Calculated properties

r2SCAN+rVV10 predicts that Co₄P₄SeS₃ (No. 146) has a mean electron mass of 3.39 m_e. r2SCAN meta-GGA gives Sr2MgP2 (Cmc21) a mean electron mass of 0.39 m_e. r2SCAN+SOC gives RbAg2YCl6 (R-3) a mean electron mass of 0.52 m_e. DFT (PBEsol) gives In₂H₂O₂SeS (No. 6) a mean electron mass of 0.19 m_e.